Calculated properties

With HSE06 + spin-orbit coupling, we obtain for electrons in Sr2LaTaO6 (P21/c) a maximum PF/τ at 300 K with a Seebeck coefficient of at least 100 μV/K in magnitude of 3.9 ×10¹⁰ W/(m K² s).

Calculations on CB electrons in yttrium palladium silicide Y3Pd2Si3 (Cmcm) with r2SCAN + spin-orbit coupling (remark: The undoped crystal's own electrons and holes change the coefficient by 10 μV/K or more up to 10²¹ per cm³ at 300 K, up to 10²¹ at 600 K and up to 10²¹ at 900 K, and the second set's often at heavier doping and lower temperature too. Those values, of which some even have their sign reversed, hang on the overlap, and on giving electrons and holes the same relaxation time. HSE06 gives these bands no gap) yield a thermopower at 900 K for a doping level of 1e+18 cm⁻³ of 14 uV/K, a thermopower at 900 K for a doping level of 1e+19 cm⁻³ of 14 uV/K, a thermopower at 900 K for a doping level of 1e+20 cm⁻³ of 14 uV/K and a thermopower at 900 K for a doping level of 1e+21 cm⁻³ of 13 uV/K.